First-principles data

PBE gives Bi substituting for Ti in tetragonal PbTiO3 (space group P4mm) (1 in 6) a substitution energy of 7.28 eV.
PBEsol gives a neutral C monovacancy (V<sub>C</sub>) in ZrHfCN (space group R3m) (28-atom simulation cell, with respect to the elemental phases) (remark: doubtful: it includes the strain energy of another functional's geometry) a defect formation energy of 1.83 eV.